Simulation summary

| formula | symmetry | functional | remark | result |
|---|---|---|---|---|
| lithium nickelate | C2/m, #12 | GGA-PBEsol | doubtful | near-Fermi-level density of states (DOS, window half-width ≈ 0.2 eV) 0.235 states/eV per atom; spin polarization near the Fermi level 98.70 % |
| Cu1 O2 Sn1 | P4mm, #99 | LDA | - | near-Fermi-level density of states (DOS, window half-width ≈ 0.2 eV) 0.492 states/eV per atom; average Fermi velocity 2.979 10⁵ m/s |